Calculated properties

At the vdW-DF-C09 level, BaPbSn2O6 (Amm2) (+0.8% biaxial strain in the (001) plane) shows a strain-induced change in total energy of 1.547 meV/atom and a mean in-plane stress σ_∥ (positive = tensile) of 2.140 GPa.
According to DFT-r2SCAN, ordered AlP₀.₄As₀.₆ (R3m, #160) has an orientationally averaged effective hole mass (harmonic average) of 0.316 m₀.
According to WC, ordered ZnS₀.₂Se₀.₈ (R3m, #160) (ε_biax = +0.5% in the (0001) plane) has an atomic volume of 21.9 Å3/atom.
According to DFT-PBEsol, AlAs₃GaIn (P1, #1) has a crystal density of 4.920 g/cm3, a mean NN distance of 2.485 Å, an a-axis lattice constant of 7.117 Å, a lattice constant b of 7.118 Å and a c-axis lattice parameter of 12.99 Å.